DFT results

We ran r2SCAN on Zn3Al2Se6 (R3) and found that its ordinary refractive index is 2.397 and its n (E ∥ c) is 2.426.
When BaAg2SnSe3S (P1) is calculated with r2SCAN and r2SCAN+rVV10, the refractive index for light polarized at θ = 89° from z and φ = −128° from x is 2.471, the refractive index for light polarized at θ = 49° from z and φ = −37° from x is 2.649 and the refractive index for light polarized at θ = 41° from z and φ = 141° from x is 2.757.